DFT results

When HfO2: polar orthorhombic HfO2 with 1 N, 1 Zr and 3 H added, and 1 Hf and 1 O removed, in charge state +2, structure 7a690e is calculated with PBEsol, the energy relative to the starting structure is 0.01 eV.